Simulation summary

Calculations on Mg2AuGa (Fm-3m) with r2SCAN yield a width of the hyperbolic range of photon energy of 0.00 eV, a chroma C* of 2, a lightness L* of 96, a redness a* of 0.00, a yellowness b* of 2 and a least plasma energy over polarisations of 8.85 eV.
Calculations on trigonal cesium monoxide (P-3m1) with HSE06+D3 yield a net moment of 0.00 μB per atom.